| Crystal | Symmetry | Case | Theory | Remark | Result |
|---|---|---|---|---|---|
| clean CoSi₂(111) surface with Si-Co-Si trilayer termination | - | reaction BuSH → C4H8* + HS* + H* (in which further bonds part too; BuSH = butanethiol), cell footprint 1.10 nm², gas pressure set to 10 Pa | transition-state theory on rev-vdW-DF2//r²SCAN+rVV10 | this method missed its lab check on sticking probabilities; a by-product's leaving isn't counted; a structure isn't fully relaxed; other bonds change too; the product can fall back, so it assumes a further step that takes 1 s; with estimated vibrations | log10 of the net rate per site in s⁻¹, ignoring competing reactions (150 °C) -0.4; log10 of the net rate per site in s⁻¹, ignoring competing reactions (250 °C) -3.0; log10 of the net rate per site in s⁻¹, ignoring competing reactions (350 °C) -4.8; log10 of the net rate per site in s⁻¹, ignoring competing reactions (450 °C) -6.1 |
| the reaction cyclo[C(CH2CH3)(SiH)CHCHCHCH]* → (EtCp)* + SiH* on Ni/Si-terminated NiSi(010) (axes b < a < c) | - | - | harmonic transition-state theory on r²SCAN+rVV10//rev-vdW-DF2 | the same calculation in rev-vdW-DF2 missed its lab check on barriers | log10 of the forward rate constant in s⁻¹ (200 °C) 4.6; log10 of the forward rate constant in s⁻¹ (300 °C) 6.1; log10 of the forward rate constant in s⁻¹ (400 °C) 7.2; log10 of the backward rate constant in s⁻¹ (300 °C, per site at unit coverages) 2.0 |
| bixbyite In₂O₃ | No. 206 | O–Si complex (Oᵢ–Si_{In}), charge +2, spin 1/2, on the In site with 6 O at a mean 2.19 Å, about C1 symmetry, nucleus: O with 1 O at 1.32 Å and 1 Si at 1.87 Å, part of the defect and with the most spin | r²SCAN on HSE06 geometries | in a test radical the isotropic part was over 25% off the all-electron value | isotropic ¹⁷O hyperfine coupling a -66.1 MHz; axial ¹⁷O hyperfine coupling b (A∥ = a + 2b) -84.7 MHz |
| aqueous conversion of [Zr(C3H6NO2)(OH)3(H2O)] (distorted octahedral, singlet, ligand bound by 1 amine N and 1 carboxyl O) to [Zr(C3H6NO2)(OH)3(H2O)2] (pentagonal bipyramidal, singlet, ligand bound by 1 amine N and 1 carboxyl O) | - | balanced by liquid water; ligand, in any protonation state: L-alaninate | PBE0-D3(BJ)/SMD//B3LYP-D4 with no outer waters | not checked against measurements | standard Gibbs energy change at 25 °C 28.7 kJ/mol |
| amorphous InGaZnO₄ | - | Ga atom (neighbours O at 1.79, 1.83, 1.83 and 1.89 Å; nearest metal Ga at 3.08 Å; 3.79 Å from the defect) at interstitial H (charge +1; as a hydroxyl; nearest metals Ga at 2.4 Å, Zn at 2.5 Å, In at 2.7 Å, Ga at 2.8 Å and In at 3.1 Å) | LAK on r²SCAN geometries | such values missed their lab check; a learned potential made the glass; the sign means little, as η is near 1 | quadrupole coupling C_Q of ⁷¹Ga -20.7 MHz; field-gradient asymmetry η 0.93 |
| a-Si₃N₄ slab terminated by NH₂ (4.3 nm⁻²) and NH (4.3 nm⁻²) | - | reaction RuCpEt(CO)2 → RuC9H10O2* (in which the surface's Si-N bond parts; RuCpEt(CO)2 = dicarbonyl(cyclopentadienyl)(ethyl)ruthenium) at a full inhibitor layer of acetylacetone (enol) (bound by Hacac + NH2* → C5H7O2* + NH3; 3.4 per nm²), cell footprint 1.16 nm², gas pressure set to 10 Pa | transition-state theory on rev-vdW-DF2//r²SCAN+rVV10 | not checked against measurements; from a constrained structure, not a true saddle; its edge-sharing tetrahedra may be unusually reactive; one patch of a glass that a learned potential made; the slab has a lower form; with estimated vibrations | log10 of the rate constant of the reaction from the adsorbed state in s⁻¹ (250 °C) -40.1 |
| polar Pca2₁ phase of HfO₂ with 3.12 cat.% Ca and compensating vacancies on 1.56% of O sites | - | polar-phase (001) in-plane lattice, ε_∥ = -2%, this phase in its lowest-energy epitaxial orientation, single quasirandom Hf₃₁CaO₆₃ supercell | HSE06 on r²SCAN+rVV10 geometries | not checked against measurements | highest filled level relative to the polar Pca21 film's (aligned at the anions) -0.06 eV; lowest empty level relative to the polar Pca21 film's (aligned at the anions) -0.04 eV |
| non-crystalline SiO₂ carrying 4.1 OH per nm² of surface | - | C atom (in C8H18N2W; bonded to N and 3 C; one of 2 alike) of the adsorbed product of the step O-H* + O-W(NtBu)2(NMe2)* → (O)2W(NtBu)2* + HNMe2 (earlier: W(NtBu)2(NMe2)2 binds at O-H and loses NMe2 as HNMe2), areal coverage of 0.69 per square nanometer | r²SCAN+rVV10 | one small patch, and a learned potential made the glass; the surface is metastable, as it has a lower form; the product may have lower forms | bond length C-N 1.45 Å; bond length C-C 1.53 Å; height above the adsorbate-free surface's top heavy atom -0.1 Å |
| diamond (C) | - | substitutional Bi impurity (Bi_{C}) | r²SCAN with HSE06 band edges | not converged with the cell's size; this method missed its lab check on levels | zero phonon line (hole capture at charge 0) 4.38 eV; relaxation energy (hole capture at charge 0) 0.21 eV; mean phonon energy (hole capture at charge 0) 135 meV; lower bound on the Huang Rhys factor (hole capture at charge 0) 1.5; classical barrier to nonradiative capture (hole capture at charge 0) 21.28 eV; emission width at 300 K (hole capture at charge 0) 0.39 eV |
| Ru thermal ALD on Ru(0001) with Ru(TMM)(CO)₃ as the precursor and (CH₃)₂NNH₂ as the co-reactant | - | doses: 10 Pa for 2 s then 100 Pa for 10 s, with 5 s purges, tmm: trimethylenemethane | a mean-field microkinetic model on rev-vdW-DF2 (worse than guessing on published processes) | this model missed its lab check; the model has no sink for the precursor's carbon, so any that stays limits growth; no growth of Ru, with solid C favoured; that may be false, as this functional puts deposition too far uphill | net Ru growth per cycle (100 °C) 0.00 atoms/nm²; net Ru growth per cycle (200 °C) 0.00 atoms/nm² |
| a free-standing (111) film of 4 cation layers cut from polar orthorhombic (Pca21) Hf0.5Zr0.5O2 | - | polar axis c, Hf and Zr in alternate planes, with 4 H2O taken up on each face and 1 × (H⁺ taken off on the positive face and H⁺ added on the negative face) per 45 Å² cell | r²SCAN+rVV10 | not checked against measurements | mean bond length of O bound to 3 cations (at the polarization's negative face) 2.13 Å; mean Bader charge of O bound to 3 cations (at the polarization's negative face) -1.32 e; mean bond length of O bound to 4 cations (at the polarization's negative face) 2.17 Å; mean Bader charge of O bound to 4 cations (at the polarization's negative face) -1.34 e; mean bond length of OH bound to 1 cation (at the polarization's negative face) 2.19 Å; mean Bader charge of OH bound to 1 cation (at the polarization's negative face) -0.69 e |
| the reaction BN* → B* + N* on Si-terminated C54-TiSi2(111) | - | - | rev-vdW-DF2 | this method missed its lab check; the surface itself rearranges; the barrier may be too low, as DFT didn't follow the whole path | activation barrier from the adsorbed reactant 1.35 eV |
| amorphous Zr2Al2O7 | - | reaction Al-O + H2O → Al-OH + H-O of one molecule with one Al-O bond, at one 1.75 Å bond picked for a low transition state, with the attacked Al bonded to 4 O, and the leaving O to 2 Al and 1 Zr at angles of 108° and 112° to the bond | r²SCAN on r²SCAN+rVV10 geometries | the same calculation in r2SCAN+rVV10 missed its lab check on reaction energies; a learned potential made the glass; other bonds change too; the search is unsure in glasses with a metal; the molecule falls apart with no barrier; the attacked bond doesn't fully break | reaction energy (from the free gas and the empty glass, negative if favourable) -0.23 eV |
| cubic MgO | No. 225 | recoiling O atom, E_recoil = 24.8 eV, single run, T = 0 K, N = 184 atoms, CN = 6 (Mg), PKA direction [-0.24 -0.73 1], 37° off the PKA→Mg bond vector, impact parameter b = 0.7 Å to O 2.9 Å ahead | PBEsol on r²SCAN geometries | not checked against measurements | potential energy over the perfect crystal's (at the trajectory's highest frame) 18.16 eV |
| (2×1)-reconstructed Si(100) with one H on every dimer atom after H→Cl exchange of 1.7 per nm² | - | reaction H(surface) + 1/2 Cl2(g) → Cl(surface) + 1/2 H2(g), 1.18 nm² surface cell | RPBE//r²SCAN+rVV10 | r2SCAN+rVV10 missed its lab check on metals | mean reaction energy (from zero up to this coverage) -1.55 eV |
| wurtzite GaN with 33.3% Y on the cation sublattice | - | biaxially strained (-1%) (0001) film, single Ga₃₂Y₁₆N₄₈ SQS, coherent polarization reversal through the layered hexagonal phase | r²SCAN+rVV10 | this method missed its lab check; real films switch at far lower fields | intrinsic coercive field from the path's steepest slope (forward) 30.6 MV/cm; intrinsic coercive field from the path's steepest slope (backward) 31.2 MV/cm |